DFT results

compound & space group & case & functional & result \\
\hline
CaHf5Al2N2 & P-1 & far pair & r2SCAN & average DOS within approximately ±0.4 eV of the Fermi level 0.500 states/eV per atom; E(pair) − E(isolated defects) 0.110 eV \\
LaRh$_2$Zn$_5$ & Immm, #71 & silver substituting for zinc (9-fold site), 1-in-20 replacement & r2SCAN & average DOS within approximately ±0.4 eV of the Fermi level 0.438 states/eV per atom \\
Hf$_6$CN & P-31c, #163 & lead substituting for hafnium, 1-in-24 replacement & r2SCAN & average DOS within approximately ±0.4 eV of the Fermi level 0.609 states/eV per atom \\
Fe2CoNi & Cm & neutral Fe vacancy (next to 9 Fe and 3 Ni), 36-atom cell & r2SCAN & average DOS within approximately ±0.4 eV of the Fermi level 0.894 states/eV per atom; spin polarization P close to the Fermi level -68.16 %; net spin magnetisation per cell 70.53 Bohr magnetons; maximum atom-resolved spin moment 2.927 Bohr magnetons \\
MgAu8Ga2 & P-1 & neutral Au vacancy (site 1 of 4), 33-atom cell & r2SCAN & average DOS within approximately ±0.4 eV of the Fermi level 0.248 states/eV per atom \\
TaMoS$_3$Te & P2/m, #10 & antimony substituting for molybdenum, 1-in-4 replacement & vdW-DF & average DOS within approximately ±0.4 eV of the Fermi level 0.470 states/eV per atom \\
CaIr$_4$Si$_2$ & P4$_2$/mnm, #136 & - & WC & average DOS within approximately ±0.4 eV of the Fermi level 0.662 states/eV per atom \\
Ba$_2$In$_2$Bi$_2$P & C2/m, #12 & antimony substituting for bismuth, 1-in-8 replacement & PBEsol & average DOS within approximately ±0.4 eV of the Fermi level 0.318 states/eV per atom \\